Computed values

Task: estimate the r²SCAN result for Rh2CuGa (Fm-3m).
Answer: states at the Fermi level per eV per atom of its element (Rh 4d) 1.15, states at the Fermi level per eV per atom of its element (Cu 3d) 0.60, states at the Fermi level per eV per atom of its element (Ga 4s) 0.035 and states at the Fermi level per eV per atom of its element (Ga 4p) 0.15

Task: estimate the r²SCAN result for monoclinic AgIn5Sn (C2/c, monoclinic).
Answer: mean Bader charge (Ag) -0.30 e, mean Bader charge (In) 0.08 e and mean Bader charge (Sn) -0.11 e

Q: What does r2SCAN+U give for cubic Ba2LuO6U (Fm-3m, cubic)?
A: The electrons per atom (filled shells, U 6d) is 1.7, the band centre from the valence band top (filled shells, U 6d) is -4.03 eV, the electrons per atom (filled shells, U 5f) is 2.6, the band centre from the valence band top (filled shells, U 5f) is -1.68 eV, the electrons per atom (filled shells, O 2p) is 4.9 and the band centre from the valence band top (filled shells, O 2p) is -3.00 eV.

Task: estimate the r2SCAN+U result for BaNiReO6 (C2).
Answer: magnetic moment 0.11 μB per atom

Q: What does r²SCAN give for hexagonal Ir2La3RhSn3 (P-62m, hexagonal)?
A: The plasma frequency is 2.70 eV, the rms Fermi velocity is 2.80 ×10⁵ m/s, the resistivity times mean free path is 22.2 ×10⁻¹⁶ Ω m², the lowest plasma frequency is 2.52 eV, the highest plasma frequency is 3.04 eV and the resistivity times mean free path along best axis is 16.6 ×10⁻¹⁶ Ω m².

Q: What does r²SCAN give for rhombohedral AlBa2PPt6 (R-3m, rhombohedral)?
A: The mean interband ε2 from 800 to 2500 nm is 31.

Q: What does r²SCAN give for tetragonal Ag2InSr2 (P4/mbm, tetragonal)?
A: The unscreened plasma energy of free electrons is 4.24 eV, the least unscreened plasma energy over polarisations is 4.15 eV, the lowest plasmon is 9.37 eV, the plasmonic quality −ε1/ε2 at 633 nm is 0.60, the sunlight absorbed by an opaque piece is 34 % and the daylight through a 10 nm film is 40 %.

Task: estimate the r²SCAN result for orthorhombic K2N2Si (Ibam, orthorhombic).
Answer: mean Bader basin volume (K) 19.1 Å³, mean Bader basin volume (Si) 3.5 Å³ and mean Bader basin volume (N) 20.3 Å³

Q: What does r²SCAN give for monoclinic FMoNb15O40 (C2, monoclinic)?
A: The shear modulus is 64.6 GPa, the Young's modulus is 172 GPa, the Poisson ratio is 0.33, the density is 4.49 g/cm³, the hydrostatic bulk modulus is 168 GPa and the universal anisotropy index is 0.90.
As measured, it has a density of 4.48 g/cm³ (directly measured).

Task: estimate the r²SCAN result for YbCN3H3 (P63/m).
Answer: formation energy -0.58 eV per atom

Task: estimate the r2SCAN + spin-orbit coupling result for monoclinic ClCrI2 (C2/m, monoclinic).
Answer: magnetic anisotropy constant 0.40 MJ/m³, magnetic anisotropy energy 0.32 meV per magnetic atom, magnetic anisotropy field 3.6 T, magnetic hardness parameter 2.56, bound on the energy product 15 kJ/m³ and spin magnetisation 0.28 T

Q: What does r²SCAN give for monoclinic F7Na3Zr (Cm, monoclinic)?
A: The electron density of states mass is 20 m_e, the effective density of conduction states at 300 K is 2.3e+21 per cm³, the distance to the next conduction band is 0.00 eV, the hole mass is 7.1 m_e, the hole density of states mass is 6.2 m_e and the effective density of valence states at 300 K is 3.8e+20 per cm³.

Q: What does r²SCAN give for Ti7Nb3Ga3Sb3 (P-62m)?
A: The electrons per atom (filled shells, Ga 4p) is 2.5, the band centre from the Fermi level (filled shells, Ga 4p) is -2.56 eV, the electrons per atom (filled shells, Sb 5s) is 1.4, the band centre from the Fermi level (filled shells, Sb 5s) is -10.55 eV, the electrons per atom (filled shells, Sb 5p) is 3.6 and the band centre from the Fermi level (filled shells, Sb 5p) is -3.93 eV.

Q: What does r2SCAN+U give for Bi2ZnCrO6 (P1)?
A: The formation energy is -1.62 eV per atom.

Q: What does HSE06 give for trigonal AgCl6IrMn (P-31c, trigonal)?
A: The theoretical band gap is 3.28 eV.

Task: estimate the r2SCAN+rVV10 result for monoclinic AlAsSe3 (C2/m, monoclinic).
Answer: shear modulus 11.5 GPa, Young's modulus 29.5 GPa, Poisson ratio 0.28, density 4.25 g/cm³, hydrostatic bulk modulus 17.3 GPa and universal anisotropy index 10

Q: What does r2SCAN+rVV10 give for orthorhombic Br2Mo2S (Cmcm, orthorhombic)?
A: The electron mass within layers is 0.94 m_e, the electron density of states mass is 2.6 m_e, the effective density of conduction states at 300 K is 1e+20 per cm³, the distance to the next conduction band is 0.10 eV, the hole mass is 0.67 m_e and the hole mass within layers is 0.45 m_e.

Q: What does r²SCAN give for hexagonal Hf6Sb2W (P-62m, hexagonal)?
A: The unscreened plasma energy of free electrons is 2.27 eV, the least unscreened plasma energy over polarisations is 1.77 eV, the lowest plasmon is 18.33 eV, the sunlight absorbed by an opaque piece is 44 %, the daylight through a 10 nm film is 22 % and the width of hyperbolic range is 0.00 eV.

Task: estimate the r²SCAN result for orthorhombic Al4Ga2Sr (Cmmm, orthorhombic).
Answer: reflectance (450 nm) 72 %, reflectance (550 nm) 68 %, reflectance (633 nm) 65 % and reflectance (650 nm) 65 %

Q: What does r²SCAN give for rhombohedral Mn2Ni7Y3 (R-3m, rhombohedral)?
A: The mean Bader charge (Y) is 1.56 e, the mean Bader charge (Mn) is 0.23 e and the mean Bader charge (Ni) is -0.73 e.

Task: estimate the r²SCAN result for tetragonal InScZn2 (P4/mmm, tetragonal).
Answer: states at the Fermi level 0.58 per eV per atom

Q: What does r²SCAN give for Fe2AsP (Pmc21)?
A: The shear modulus is 110 GPa, the Young's modulus is 252 GPa, the Poisson ratio is 0.15, the density is 7.14 g/cm³, the hydrostatic bulk modulus is 118 GPa and the universal anisotropy index is 0.20.

Task: estimate the r²SCAN result for Cu2ZrSi (Cmcm).
Answer: mean interband ε2 from 800 to 2500 nm 27

Q: What does r2SCAN+rVV10 give for triclinic C28H14I2N4S12 (P-1, triclinic)?
A: The nearest neighbours (C–H) is 1.08 Å, the nearest neighbours (C–N) is 1.16 Å, the nearest neighbours (C–C) is 1.35 Å, the nearest neighbours (C–S) is 1.73 Å and the nearest neighbours (C–I) is 2.08 Å.

Task: estimate the r²SCAN result for tetragonal Cu2F9MgTl3 (P4/mmm, tetragonal).
Answer: volume 13.7 Å³ per atom

Q: What does r2SCAN+rVV10 give for orthorhombic Ba2SnTe5Zn (Cmc21, orthorhombic)?
A: The plasma frequency is 2.13 eV, the rms Fermi velocity is 5.33 ×10⁵ m/s, the resistivity times mean free path is 63.3 ×10⁻¹⁶ Ω m², the lowest plasma frequency is 0.27 eV, the highest plasma frequency is 2.66 eV and the resistivity times mean free path along best axis is 41.3 ×10⁻¹⁶ Ω m².

Task: estimate the r²SCAN result for tetragonal CuNi2Sc3 (P4/mmm, tetragonal).
Answer: mean Bader charge (Sc) 1.49 e, mean Bader charge (Ni) -1.55 e and mean Bader charge (Cu) -1.36 e

Q: What does r²SCAN give for orthorhombic Ni4ScSi (Cmmm, orthorhombic)?
A: The width of hyperbolic range is 0.00 eV and the mean interband ε2 from 800 to 2500 nm is 45.

Task: estimate the r²SCAN result for trigonal potassium lutetium double molybdate (KLuMo2O8) (P-3m1, trigonal).
Answer: nearest neighbours (Mo–O) 1.72 Å, nearest neighbours (Lu–O) 2.19 Å and nearest neighbours (K–O) 2.86 Å

Task: estimate the r2SCAN+rVV10 result for rhombohedral GeSn4Te5 (R-3m, rhombohedral).
Answer: energy above hull 14 meV/atom, cohesive energy 3.27 eV/atom, density 6.44 g/cm³ and formation energy with spin-orbit coupling -0.214 eV/atom

Task: estimate the r²SCAN result for tetragonal Al2GaSrZn (I4mm, tetragonal).
Answer: mean Bader charge (Sr) 1.34 e, mean Bader charge (Zn) -1.22 e, mean Bader charge (Ga) -1.62 e and mean Bader charge (Al) 0.75 e

Q: What does r²SCAN give for monoclinic CeCuLaS4 (P21/m, monoclinic)?
A: The field gradient Vzz (La) is -4.43 ×10²¹ V/m², the field gradient's asymmetry (La) is 0.11, the quadrupole coupling size (La) is 22.1 MHz, the highest NQR line (La) is 4.73 MHz, the field gradient Vzz (Cu) is 3.99 ×10²¹ V/m² and the field gradient's asymmetry (Cu) is 0.86.